[r2SCAN] B₂EuGa₂O₇ (C2, monoclinic): mean Bader charge on europium atoms = 1.67 e, mean Bader charge on gallium atoms = 2.00 e, mean Bader charge on boron atoms = 2.42 e, mean Bader charge on oxygen atoms = -1.50 e
[r2SCAN] F₆K₂RbSb (R3, rhombohedral): electron DOS effective mass = 1.7 m_0, Nc at 300 K = 5.5e+19 cm^-3, splitting between the lowest and second-lowest conduction bands = 0.77 eV, hole effective mass mp* = 14 m_0, effective hole mass for density of states calculations = 24 m_0, effective density of states in the valence band at 300 K = 3e+21 cm^-3
[r2SCAN] CsF₆Na₂Pu (R3, rhombohedral): unsigned on-site spin magnetic moment (Pu, w/ SOC) = 4.20 μ_B, spin contribution to the total magnetic moment with SOC = 4.86 μB per formula unit
[r2SCAN] PtRu₂V (P4/mmm, tetragonal): closest Ru–Pt contact distance = 2.69 Å, closest V–Ru contact distance = 2.69 Å
[r2SCAN] orthorhombic perovskite GeO₃Zn: magnitude of the Ge quadrupole coupling constant = 15.7 MHz, highest Ge NQR frequency = 2.42 MHz
[r²SCAN+rVV10] Ag2SbTe5 (P-1): electric field gradient Vzz at Sb = 6.75 ×10²¹ V/m², ηQ(Sb) = 0.04, magnitude of the Sb quadrupole coupling constant = 88.6 MHz, highest Sb NQR frequency = 26.6 MHz
[HSE06] Ba3Cu2P4 (C2/m): calculated bandgap energy = 0.0 eV
[r2SCAN] AlGeMg (Pnma, orthorhombic): ρ × λ (worst axis) = 44.7 ×10⁻¹⁶ Ω m²
[r2SCAN] CaCu5-type LaNi₅: CIELAB lightness = 83, redness (a*) = -1, yellowness (b*) = 4, C* (CIELAB color) = 4
[r²SCAN+rVV10] NH4VO2(SO4)·3H2O (P21): incompressibility = 38 GPa
[r2SCAN] Sr2TaO3N (Immm): elastic tensor component C44 = 66.8 GPa, elastic tensor component C55 = 66.4 GPa, elastic tensor component C66 = 85.8 GPa
[r2SCAN] Ti (Cmcm, orthorhombic): magnetic moment = 0.0 Bohr magnetons per atom
[r2SCAN] Ba₄InSn₃ (Pmm2, orthorhombic): CIELAB lightness = 72, redness (a*) = 1, yellowness (b*) = 0.00, C* (CIELAB color) = 1
[r²SCAN+rVV10] Al₂Na₂Sb₃ (P2₁/c, monoclinic): occupation n_3p per Al atom = 2.0, occupation n_5s per Sb atom = 1.6, centre of gravity of the occupied Sb 5s states with respect to the top of the valence band = -8.63 eV, occupation n_5p per Sb atom = 3.8, centre of gravity of the occupied Sb 5p states with respect to the top of the valence band = -1.96 eV
[HSE06] Ni7Sn2SiP2 (I4/mmm): calculated bandgap energy = 0.0 eV
[r2SCAN] Ni3PtCu3 (P63/m): occupation n_3d per Ni atom = 8.8, DOS-weighted average of E − EF over occupied Ni 3d states = -1.92 eV, occupation n_5d per Pt atom = 9.1, DOS-weighted average of E − EF over occupied Pt 5d states = -4.07 eV, occupation n_3d per Cu atom = 9.8, DOS-weighted average of E − EF over occupied Cu 3d states = -2.85 eV
[HSE06] BrH₂N₃Sr₆ (P-3m1, trigonal): calculated Eg^dir = 2.82 eV, bandgap calculated with spin–orbit coupling (SOC) = 2.81 eV
[r²SCAN+rVV10] Cl₆CsNaZr (P-31c, trigonal): VB1–VB2 splitting = 0.00 eV
[r2SCAN] Rh3PdPt4 (I4/mmm): closest Rh–Pt contact distance = 2.74 Å, closest Rh–Pd contact distance = 2.75 Å
[r2SCAN] TiV₆W₅ (Immm, orthorhombic): mean Ti Bader volume = 10.4 Å^3, mean V Bader volume = 10.8 Å^3, mean W Bader volume = 19.8 Å^3
[r²SCAN+rVV10] AuBiSe (P3m1, trigonal): electric field gradient Vzz at Bi = 5.52 ×10²¹ V/m², ηQ(Bi) = 0.00, magnitude of the Bi quadrupole coupling constant = 56.3 MHz, highest Bi NQR frequency = 9.38 MHz, electric field gradient Vzz at Se = 4.52 ×10²¹ V/m², ηQ(Se) = 0.00
[r²SCAN+U+rVV10] Cs2CuCdBr6 (I4/mmm): volume per atom = 31 Å³/atom
[r2SCAN] C₂GaMo₄Zn (P-6m2, hexagonal): occupation n_4d per Mo atom = 5.2, DOS-weighted average of E − EF over occupied Mo 4d states = -3.41 eV, occupation n_3d per Zn atom = 9.9, DOS-weighted average of E − EF over occupied Zn 3d states = -7.06 eV, occupation n_4s per Ga atom = 1.1, DOS-weighted average of E − EF over occupied Ga 4s states = -7.02 eV
[r2SCAN] O₄PuZn (Pnc2, orthorhombic): CBM effective mass = 4.30 m_0
[r2SCAN] AsMn₂S₆Tl₂ (C2/m, monoclinic): magnetic moment = 0.6 Bohr magnetons per atom
[r²SCAN + SOC] Br₆CsGaZr (P-31c, trigonal): r2SCAN+SOC band gap = 2.24 eV
[r²SCAN+rVV10] Bi₂Sr₃Tl (Immm, orthorhombic): width of the hyperbolic frequency range = 0.53 eV, mean ε2 over 800–2500 nm (interband only, no Drude term) = 5.1
[r²SCAN+rVV10] C₈H₅Cl₂NO₂S₄ (P-1, triclinic): E_form = -0.1 eV per atom
[r2SCAN] HfZr2NiAg2Al3 (Amm2): electric field gradient Vzz at Ag = -8.35 ×10²¹ V/m², ηQ(Ag) = 0.21
[r²SCAN+rVV10] Sn(OH)Cl₃·3H₂O (P2₁/c, monoclinic): E_form = -1.2 eV per atom
[r2SCAN] ζ-Fe2N-type CW₂: DOS(EF) = 0.45 per eV per atom
[r²SCAN+rVV10] C₂H₉AsN₄O₄S (P-1, triclinic): VB1–VB2 splitting = 0.01 eV